First-principles data

1. SrNiIrAs2 (I-4m2): r²SCAN electric field gradient (EFG) Vzz at arsenic nuclei 0.94 ×10²¹ V/m²
2. dibarium nitride (Ba2N) (C2/m): r²SCAN+rVV10 formation energy per atom -0.64 eV/atom
3. Ba4Sc3UO12 (Im-3m): HSE06 max. abs. magnetic moment per O atom (within atomic spheres) 0.25 Bohr magnetons
4. BaTiO3 (Amm2), Tb on Ba's site, in the growth that favours it most: r²SCAN with HSE06 band edges (remark: further charges may be stable; By its imaginary polar vibration the perfect crystal would distort at 0 K, and these numbers are for the undistorted form) defect formation energy at the valence band maximum (q = 0) 0.82 eV
5. VRhIrPt (Pmmm): r²SCAN magnon stiffness constant D 1530 meV Å², exchange constant A 6.3 pJ/m
6. La2CeCuS5 (Cmc21): r²SCAN mean net atomic charge of La from Bader analysis 1.91 e, mean net atomic charge of Ce from Bader analysis 1.84 e, mean net atomic charge of Cu from Bader analysis 0.42 e, mean net atomic charge of S from Bader analysis -1.22 e
7. Ti2OsPtSb2 (I-42d): r²SCAN electric field gradient (EFG) Vzz at osmium nuclei 1.36 ×10²¹ V/m², electric field gradient asymmetry η at the osmium nucleus 0.00
8. tavorite LiFe(SO4)F (P-1), at 300 K: r²SCAN+U lattice contribution to the thermal conductivity along a within one grain of size 100 nm 2.2 W m⁻¹ K⁻¹, grain-interior phonon thermal conductivity parallel to b at 100 nm grain size 2.3 W m⁻¹ K⁻¹, phonon thermal conductivity in the c direction inside one 100 nm grain 2.0 W m⁻¹ K⁻¹
9. La4FeAg (C2/c): r²SCAN Curie temperature 538 K, magnetic transition temperature (MFA) 772 K, Curie–Weiss temperature 772 K, magnon bandwidth 279 meV
10. AlV3O9 (C2/c), Mo_V defect, site 8f at 0.12 0.1 0.18, in the growth that favours it most: r²SCAN with HSE06 band edges defect formation energy at the valence band maximum (q = +1) -2.07 eV, defect formation energy at the valence band maximum (q = 0) 1.00 eV
11. Ge5Te4Se (C2/m): r²SCAN+SOC (remark: The undoped crystal's own electrons and holes change the coefficient by 10 μV/K or more up to 10¹⁸ per cm³ at 300 K, up to 10¹⁹ at 600 K and up to 10²⁰ at 900 K, and the second set's often at heavier doping and lower temperature too. Those values hang on the gap, and on giving electrons and holes the same relaxation time. r2SCAN usually makes a gap too narrow. HSE06 gives these bands a gap of 0.27 eV) σ/τ (no doping, second principal direction, T = 900 K) 13 ×10¹⁸ per Ω m s
12. GeBi2Te4 on Sb2Te2Se: r²SCAN+rVV10 with HSE06 band edges conduction band lineup (top layer measured from the bottom layer) -0.361 eV
13. Nb3Ru2Au (P4/mmm): r²SCAN electric field gradient (EFG) Vzz at gold nuclei -10.7 ×10²¹ V/m², electric field gradient asymmetry η at the gold nucleus 0.00
14. Mg4Pd2Pt (R-3m): r²SCAN electric field gradient (EFG) Vzz at platinum nuclei -1.98 ×10²¹ V/m², electric field gradient asymmetry η at the platinum nucleus 0.00
15. Mo2FeB2 (Immm): r²SCAN+SOC orbital moment of Fe with magnetisation in the [0 −0.88 1] direction 0.050 Bohr magnetons
16. CoIr2Te6 (C2/m): r²SCAN+SOC orbital moment of Co with magnetisation in the [1 0 0.89] direction 0.067 Bohr magnetons, orbital moment of Ir with magnetisation in the [1 0 0.89] direction 0.001 Bohr magnetons